Simulation summary

Calculations on the breaking of the Al-N bond in [Al(OH)3-NH2]⁻ (a model cluster for AlN under alkaline conditions) by HF in aqueous solution (microsolvated by 3 extra waters, 1 mol/L etchant, metal binds the entering ligand first) with PBE0-D3(BJ)/SMD//B3LYP-D4 (remark: this method missed its lab check; the metal has fewer neighbors than in many solids, so may react far more easily than its film; the metal may hold too few waters; ωB97M-V's barriers on metals are below measured ones) yield an effective activation Gibbs energy at 25 °C (maximum rise above the lowest preceding minimum, reactants included) of 11.0 kJ/mol and a log10 of the reaction rate per bond in 1/s from the Eyring equation at 25 °C with 1 M etchant of 10.9.
With DLPNO-CCSD(T)/CBS//B3LYP-D4 plus ωB97M-V/SMD solvation, we obtain for the oxidative attack of Cl2 on the Si–Si bond of Si(OH)3–SiH3 (a cluster representing silicon) in water (single-step oxidation in 1 M etchant, 3 extra water molecules treated explicitly) (remark: this method missed its lab check) an effective activation Gibbs energy at 25 °C (maximum rise above the lowest preceding minimum, reactants included) of 85.0 kJ/mol and a log10 of the reaction rate per bond in 1/s from the Eyring equation at 25 °C with 1 M etchant of -2.1.
Calculations on HF-induced splitting of GeH(SiH3)F-SiH3 (SiGe model cluster) at its Ge–Si bond under aqueous conditions (associative pathway, 3 additional explicit waters, etchant concentration 1 mol/L) with ωB97M-V/SMD//B3LYP-D4 (remark: this method missed its lab check; ωB97M-V's barriers for Ge and SiGe are far above those from measured etch rates) yield an effective activation Gibbs energy at 25 °C (maximum rise above the lowest preceding minimum, reactants included) of 154.7 kJ/mol, a log10 of the reaction rate per bond in 1/s from the Eyring equation at 25 °C with 1 M etchant of -14.3 and a log10 of the bimolecular Eyring rate constant per bond (L mol⁻¹ s⁻¹, 25 °C, dilute limit) of -14.3.
Calculations on the aqueous cleavage of the Si-O bond of Si(OH)2-O in the ring Si(OH)2O(SiH2O)3 (a cluster model of SiO2) by H3PO4 (associative pathway, 3 additional explicit waters, etchant concentration 1 mol/L) with PBE0-D3(BJ)/SMD//B3LYP-D4 (remark: this method missed its lab check) yield an effective activation Gibbs energy at 25 °C (maximum rise above the lowest preceding minimum, reactants included) of 72.0 kJ/mol and a log10 of the reaction rate per bond in 1/s from the Eyring equation at 25 °C with 1 M etchant of 0.2.